Within LAK on r2SCAN geometries, an O atom (bonded to 3 Ga at 1.85 to 1.86 Å) in amorphous multicomponent oxide with In, Ga and Zn cations in a mole ratio of 1:4:1 (pristine, quenched model 6) (remark: such values missed their lab check; a learned potential made the glass) is found to have a ¹⁷O QCC (C_Q) of 4.67 MHz.
An O atom (bonded to 2 Ga and 1 Zn; 3.14 Å from the defect) at an O vacancy (charge +2; the missing O was bonded to 2 In and 2 Ga; nearest metals Ga at 2.4 Å, In at 2.5 Å, Ga at 2.6 Å, In at 2.9 Å and In at 3.6 Å) in amorphous multicomponent oxide with In, Ga and Zn cations in a mole ratio of 2:3:1 was studied in r²SCAN (remark: such values missed their lab check; a learned potential made the glass), where its ¹⁷O QCC (C_Q) equals 7.08 MHz and its quadrupolar asymmetry parameter ηQ equals 0.37.
An O atom (bonded to 1 In, 1 Ga and 2 Zn; 3.82 Å from the defect) at interstitial H (charge -1; as a hydroxyl; nearest metals Ga at 2.5 Å, In at 2.7 Å, In at 2.9 Å, In at 2.9 Å and In at 3.0 Å) in amorphous multicomponent oxide with In, Ga and Zn cations in a mole ratio of 3:2:1 was studied in LAK on r2SCAN geometries (remark: such values missed their lab check; a learned potential made the glass; it may ionize in a larger cell; metals trap two of the electrons, and in HSE06 such forms are almost never as stable as charge +1; includes a lasting rearrangement of the glass), where its ¹⁷O QCC (C_Q) equals -2.09 MHz.
Within LAK on r2SCAN geometries, an O atom (bonded to 2 Ga and 1 Zn; 2.56 Å from the defect) at an O vacancy (charge +2; the missing O was bonded to 3 Ga; nearest metals Ga at 2.1 Å, Ga at 2.1 Å, Ga at 2.6 Å, Ga at 2.8 Å and Zn at 2.9 Å) in amorphous Ga-Zn oxide (Ga:Zn = 2:1) (remark: such values missed their lab check; a learned potential made the glass) is found to have a ¹⁷O QCC (C_Q) of 4.58 MHz.
An O atom (bonded to 3 Ga; 2.37 Å from the defect) at interstitial H (charge +1; as a hydroxyl; nearest metals Ga at 2.4 Å, Ga at 2.5 Å, Ga at 2.9 Å, Ga at 3.0 Å and Ga at 3.0 Å) in non-crystalline Ga-Zn oxide of metal composition Ga:Zn = 5:1 was studied in LAK on r2SCAN geometries (remark: such values missed their lab check; a learned potential made the glass), where its ¹⁷O QCC (C_Q) equals 3.15 MHz.
An O atom (bonded to 3 Ga; 2.38 Å from the defect) at interstitial H (charge -1; as H on metal; nearest metals Ga at 1.7 Å, Ga at 1.9 Å, Ga at 2.8 Å, Ga at 3.2 Å and Ga at 3.3 Å) in amorphous Ga2O3 was studied in HSE06 on r2SCAN geometries (remark: such values missed their lab check; a learned potential made the glass; usually not the lowest form at this charge), where its ¹⁷O QCC (C_Q) equals 5.70 MHz.
An O atom (bonded to 2 In and 1 Ga; 3.30 Å from the defect) at an O vacancy with one H 2.1 Å away (charge -1; as H on metal; the missing O was bonded to 3 Ga; the metals nearest to the vacant site are Ga at 1.7 Å, In at 1.7 Å, Ga at 2.7 Å, Ga at 3.3 Å and Ga at 3.4 Å) in non-crystalline In-Ga oxide of metal composition In:Ga = 1:1 was studied in LAK on r2SCAN geometries (remark: such values missed their lab check; a learned potential made the glass; metals trap two of the electrons, and in HSE06 such forms are almost never as stable as charge +1; includes a lasting rearrangement of the glass), where its ¹⁷O QCC (C_Q) equals 4.18 MHz.
Within LAK on r2SCAN geometries, an O atom (bonded to 3 Ga; 3.54 Å from the defect) at an O vacancy (charge +2; the missing O was bonded to 2 Ga and 1 Zn; nearest metals Zn at 2.1 Å, Ga at 2.1 Å, Ga at 2.5 Å, Ga at 3.1 Å and Ga at 3.7 Å) in non-crystalline Ga-Zn oxide of metal composition Ga:Zn = 1:1 (remark: such values missed their lab check; a learned potential made the glass; includes a lasting rearrangement of the glass) is found to have a ¹⁷O QCC (C_Q) of 3.91 MHz.
An O atom (bonded to 1 In and 2 Ga; to 3 Ga without the defect; 2.69 Å from the defect) at an O vacancy holding one H (charge -1; as H on metal; the missing O was bonded to 1 In and 2 Ga; nearest metals In at 1.9 Å, Ga at 2.0 Å, Ga at 2.8 Å, Ga at 3.5 Å and Ga at 3.6 Å) in amorphous In-Ga oxide (In:Ga = 1:5) was studied in r²SCAN (remark: such values missed their lab check; a learned potential made the glass; it may ionize in a larger cell; metals trap two of the electrons, and in HSE06 such forms are almost never as stable as charge +1; the sign means little, as η is near 1), where its ¹⁷O QCC (C_Q) equals 5.32 MHz and its quadrupolar asymmetry parameter ηQ equals 0.97.
An O atom (bonded to 1 In and 2 Ga at 1.82 to 2.14 Å) in non-crystalline In-Ga oxide of metal composition In:Ga = 1:2 (pristine, quenched model 7) was studied in LAK on r2SCAN geometries (remark: such values missed their lab check; a learned potential made the glass), where its ¹⁷O QCC (C_Q) equals 3.97 MHz.
An O atom (bonded to 4 In; 2.47 Å from the defect) at interstitial H (charge +1; as a hydroxyl; nearest metals In at 2.4 Å, In at 2.6 Å, In at 2.6 Å, In at 2.8 Å and In at 2.9 Å) in non-crystalline In-Ga oxide of metal composition In:Ga = 3:1 was studied in LAK on r2SCAN geometries (remark: such values missed their lab check; a learned potential made the glass), where its ¹⁷O QCC (C_Q) equals -1.81 MHz.
An O atom (bonded to 4 In at 2.07 to 2.29 Å) in amorphous In-Zn oxide (In:Zn = 2:1) (defect-free, quenched sample 3) was studied in LAK on r2SCAN geometries (remark: such values missed their lab check; a learned potential made the glass), where its ¹⁷O QCC (C_Q) equals -2.23 MHz.
Within LAK on r2SCAN geometries, an O atom (bonded to 3 In and 1 Ga; 3.23 Å from the defect) at interstitial H (charge +1; as a hydroxyl; nearest metals In at 2.5 Å, In at 2.6 Å, Ga at 2.6 Å, In at 3.0 Å and In at 3.3 Å) in non-crystalline In-Ga oxide of metal composition In:Ga = 2:1 (remark: such values missed their lab check; a learned potential made the glass) is found to have a ¹⁷O QCC (C_Q) of 1.88 MHz.
An O atom (bonded to 1 In, 1 Ga and 1 Zn; 2.80 Å from the defect) at an O vacancy with one H 3.5 Å away (charge -1; as H on metal; the missing O was bonded to 3 In and 1 Zn; the metals nearest to the vacant site are Zn at 1.5 Å, Zn at 1.7 Å, Zn at 1.8 Å, Zn at 2.4 Å and Zn at 3.2 Å) in glassy InGaZnO4 was studied in r²SCAN (remark: such values missed their lab check; a learned potential made the glass; metals trap two of the electrons, and in HSE06 such forms are almost never as stable as charge +1; includes a lasting rearrangement of the glass), where its ¹⁷O QCC (C_Q) equals 4.24 MHz and its quadrupolar asymmetry parameter ηQ equals 0.52.
An O atom (bonded to 4 Zn; 3.84 Å from the defect) at interstitial H (charge +1; as a hydroxyl; nearest metals Zn at 2.2 Å, Zn at 2.4 Å, Zn at 2.6 Å, Zn at 2.7 Å and In at 2.8 Å) in non-crystalline In-Zn oxide of metal composition In:Zn = 1:5 was studied in HSE06 on r2SCAN geometries (remark: such values missed their lab check; a learned potential made the glass), where its ¹⁷O QCC (C_Q) equals -3.13 MHz.
Within HSE06 on r2SCAN geometries, an O atom (bonded to 1 Ga and 3 Zn; 2.84 Å from the defect) at interstitial H (charge -1; as a hydroxyl; nearest metals Zn at 2.3 Å, Zn at 2.4 Å, Zn at 2.5 Å, Ga at 2.5 Å and Zn at 2.7 Å) in non-crystalline Ga-Zn oxide of metal composition Ga:Zn = 1:5 (remark: such values missed their lab check; a learned potential made the glass; metals trap two of the electrons, and in HSE06 such forms are almost never as stable as charge +1; includes a lasting rearrangement of the glass) is found to have a ¹⁷O QCC (C_Q) of -2.76 MHz.
An O atom (neighbours Zn at 1.88 Å (which has 4 O), Zn at 1.88 Å (4 O), Zn at 1.94 Å (4 O); 3.63 Å from the defect) at an O vacancy with one H 4.8 Å away (charge -1; as H on metal; the missing O was bonded to 1 In and 2 Zn; the metals nearest to the vacant site are In at 1.4 Å, Zn at 2.0 Å, Zn at 2.5 Å, Zn at 3.1 Å and Zn at 3.3 Å) in amorphous multicomponent oxide with In, Ga and Zn cations in a mole ratio of 1:1:2 was studied in LAK on r2SCAN geometries (remark: such values missed their lab check; a learned potential made the glass; metals trap two of the electrons, and in HSE06 such forms are almost never as stable as charge +1), where its ¹⁷O QCC (C_Q) equals 4.48 MHz and its quadrupolar asymmetry parameter ηQ equals 0.61.
An O atom (bonded to 5 In; to 4 In without the defect; 3.79 Å from the defect) at an O vacancy holding two H (charge +2; as one H on metal and a hydroxyl; the missing O was bonded to 4 In; nearest metals In at 2.1 Å, In at 2.1 Å, In at 2.4 Å, In at 2.6 Å and In at 3.5 Å) in glassy In2O3 was studied in HSE06 on r2SCAN geometries (remark: such values missed their lab check; a learned potential made the glass; the sign means little, as η is near 1), where its ¹⁷O QCC (C_Q) equals -2.01 MHz.
Within HSE06 on r2SCAN geometries, an O atom (bonded to 1 In, 1 Ga and 1 Zn; to 2 In, 1 Ga and 1 Zn without the defect; 1.80 Å from the defect) at interstitial H (charge -1; as a hydroxyl; nearest metals Ga at 2.4 Å, In at 2.5 Å, Ga at 2.5 Å, Zn at 2.6 Å and Zn at 2.6 Å) in amorphous multicomponent oxide with In, Ga and Zn cations in a mole ratio of 5:1:6 (remark: such values missed their lab check; a learned potential made the glass; it may ionize in a larger cell; metals trap two of the electrons, and in HSE06 such forms are almost never as stable as charge +1; includes a lasting rearrangement of the glass) is found to have a ¹⁷O QCC (C_Q) of 3.53 MHz.
An O atom (bonded to 4 Zn; 3.76 Å from the defect) at interstitial H (charge -1; as a hydroxyl; nearest metals Zn at 2.2 Å, Zn at 2.2 Å, Zn at 2.6 Å, In at 2.7 Å and In at 2.9 Å) in amorphous In-Zn oxide (In:Zn = 1:2) was studied in r²SCAN (remark: such values missed their lab check; a learned potential made the glass; it may ionize in a larger cell; metals trap two of the electrons, and in HSE06 such forms are almost never as stable as charge +1), where its ¹⁷O QCC (C_Q) equals 1.00 MHz and its quadrupolar asymmetry parameter ηQ equals 0.18.
An O atom (neighbours Zn at 1.89 Å (which has 4 O), Zn at 1.91 Å (4 O), Ga at 2.15 Å (4 O), In at 2.44 Å (4 O); 3.12 Å from the defect) at an O vacancy holding one H (charge -1; as H on metal; the missing O was bonded to 1 In, 1 Ga and 2 Zn; nearest metals Zn at 1.9 Å, Zn at 2.0 Å, Ga at 2.0 Å, In at 2.2 Å and Zn at 2.8 Å) in amorphous multicomponent oxide with In, Ga and Zn cations in a mole ratio of 1:3:6 was studied in LAK on r2SCAN geometries (remark: such values missed their lab check; a learned potential made the glass; it may ionize in a larger cell; metals trap two of the electrons, and in HSE06 such forms are almost never as stable as charge +1), where its ¹⁷O QCC (C_Q) equals 3.08 MHz and its quadrupolar asymmetry parameter ηQ equals 0.54.
Within r²SCAN, an O atom (bonded to 4 In; 3.15 Å from the defect) at interstitial H (charge -1; as H on metal; nearest metals In at 1.9 Å, In at 1.9 Å, In at 3.1 Å, In at 3.3 Å and Zn at 3.4 Å) in non-crystalline In-Zn oxide of metal composition In:Zn = 5:1 (remark: such values missed their lab check; a learned potential made the glass; usually not the lowest form at this charge) is found to have a ¹⁷O QCC (C_Q) of -2.34 MHz and a quadrupolar asymmetry parameter ηQ of 0.48.